DFT results

crystal & symmetry & system & method & remark & result & measured \\
\hline
h-BN & #194 & - & B3LYP & - & theoretical band gap 5.23 eV & band gap 5.8 eV (hexagonal, 298 K) \\
HfW2NbC4 & Pmm2 & - & PBEsol & - & theoretical density 12.83 g cm⁻³; average nearest-neighbor distance 2.188 Å; lattice constant a 2.994 Å; b 5.700 Å; c 5.211 Å; average of the 6 shortest interatomic distances from the Hf site 2.315 Å & - \\
2H-CuAlO$_{2}$ & - & -1% (0001) biaxial strain & PBEsol & doubtful & ⟨σ$_{∥}$⟩ (tension positive) -3.546 GPa & - \\
Cd$_{3}$Mn$_{2}$Te$_{5}$ & #166 & uniaxial strain ∥ [11$\bar{2}$0]: +2.25% & PBEsol & not the ground state & V/N 25.5 Å3/atom & - \\